Within r²SCAN+rVV10, MgIn<sub>2</sub>Te<sub>4</sub> in R-3m (300 K) is found to have a size of cubic forces relative to harmonic forces in per cent for classical thermal motion of 21, a percentage of the inverse lifetime of heat-carrying phonons due to four-phonon collisions of 16 and a percentage of lattice thermal conductivity from wave-like tunnelling of 2.

Sr4CrMoO8 in C2/m (at 300 K) was studied in r²SCAN+U, where its size of cubic forces relative to harmonic forces in per cent for classical thermal motion equals 15, its percentage of the inverse lifetime of heat-carrying phonons due to four-phonon collisions equals 10 and its percentage of lattice thermal conductivity from wave-like tunnelling equals 8.

Within r²SCAN, TiSnO<sub>4</sub> in I-4m2 (300 K) is found to have a size of cubic forces relative to harmonic forces in per cent for classical thermal motion of 13, a percentage of the inverse lifetime of heat-carrying phonons due to four-phonon collisions of 9 and a percentage of lattice thermal conductivity from wave-like tunnelling of 4.

CoCr<sub>2</sub>Se<sub>4</sub> in C2/m (600 K) was studied in r²SCAN, where its size of cubic forces relative to harmonic forces in per cent for classical thermal motion equals 25, its percentage of the inverse lifetime of heat-carrying phonons due to four-phonon collisions equals 17 and its percentage of lattice thermal conductivity from wave-like tunnelling equals 14.

Within r²SCAN, CsGdP4O12 in P21/c (at 300 K) is found to have a size of cubic forces relative to harmonic forces in per cent for classical thermal motion of 13, a percentage of the inverse lifetime of heat-carrying phonons due to four-phonon collisions of 13 and a percentage of lattice thermal conductivity from wave-like tunnelling of 27.

In2CrTeO8 in Cmmm (at 600 K) was studied in r²SCAN, where its size of cubic forces relative to harmonic forces in per cent for classical thermal motion equals 20, its percentage of the inverse lifetime of heat-carrying phonons due to four-phonon collisions equals 11 and its percentage of lattice thermal conductivity from wave-like tunnelling equals 7.

Ba<sub>2</sub>YAg<sub>5</sub>Se<sub>6</sub> in C2/m (300 K) was studied in r²SCAN+rVV10, where its size of cubic forces relative to harmonic forces in per cent for classical thermal motion equals 24, its percentage of the inverse lifetime of heat-carrying phonons due to four-phonon collisions equals 19 and its percentage of lattice thermal conductivity from wave-like tunnelling equals 34.

K<sub>3</sub>Gd(PO<sub>4</sub>)<sub>2</sub> in P2<sub>1</sub>/m (300 K) was studied in r²SCAN, where its size of cubic forces relative to harmonic forces in per cent for classical thermal motion equals 15, its percentage of the inverse lifetime of heat-carrying phonons due to four-phonon collisions equals 18 and its percentage of lattice thermal conductivity from wave-like tunnelling equals 26.